Simulation summary

an interstitial O2 molecule in amorphous InGaZnO4 of low density (5.53 g/cm³) (at a site beside a void where it rests at charge 0 as a triplet O2 molecule, with O bonded to no metal, and O bonded to no metal) was studied in r²SCAN (remark: a learned potential made the glass; not checked against measurements, and a related check on crystals missed; one site in one model), where its effective U of the defect equals 0.25 eV.

Ag₂LiGe in Fm3̄m was studied in HSE (remark: not checked against measurements), where its spin-summed Fermi surface area equals 26.2 Å⁻², its v_F (Fermi-surface average) equals 12.3 ×10⁵ m/s and its density of states at the Fermi level equals 0.216 states/(eV atom).